Calculations on Si nitride Si-N scission by HF (Si(NH2)2F-NHSiH3 cluster, aqueous phase) (6 additional explicit waters, etchant concentration 1 mol/L, associative mechanism, alternative to the lowest-energy path located) with ωB97M-V/C-PCM//B3LYP-D4 (remark: this method missed its lab check; ωB97M-V's Si-N barriers are far below those from measured etch rates) yield a ΔG‡(25 °C, largest rise from reactants or any earlier minimum) of 57.8 kJ mol⁻¹.

With ωB97M-V/SMD//B3LYP-D4, we obtain for the aqueous cleavage of the Ge-O bond of Ge(OH)3-OGe(OH)3 (a cluster model of GeO2) by two HF (3 further explicit waters, etchant at 1 mol/L, its parts already together, associative path) (remark: this method missed its lab check) a ΔG‡(25 °C, largest rise from reactants or any earlier minimum) of 35.3 kJ mol⁻¹ and a log10 of the pseudo-first-order Eyring rate constant per bond in s⁻¹ at 25 °C and 1 mol/L preassociated etchant of 6.6.

Calculations on the Si–N bond-breaking reaction between HF2⁻ and a cluster mimicking silicon nitride (Si(NHSiH3)(NH2)2-NH2) under aqueous conditions (3 additional explicit waters, etchant concentration 1 mol/L, associative mechanism, alternative to the lowest-energy path located) with LC-ωPBE-D3(BJ)/SMD//B3LYP-D4 (remark: this method missed its lab check; ωB97M-V's Si-N barriers are far below those from measured etch rates) yield a ΔG‡(25 °C, largest rise from reactants or any earlier minimum) of 35.0 kJ mol⁻¹.

With LC-ωPBE-D3(BJ)/SMD//B3LYP-D4, we obtain for the aqueous oxidation of the Si-Ge bond of SiF3-GeH3 (a cluster model of SiGe) by peracetic acid (3 further explicit waters, etchant at 1 mol/L, an alternative to the lowest path found, multistep oxidation) (remark: this method missed its lab check; ωB97M-V's barriers for Ge and SiGe are far above those from measured etch rates) a ΔG‡(25 °C, largest rise from reactants or any earlier minimum) of 64.7 kJ mol⁻¹.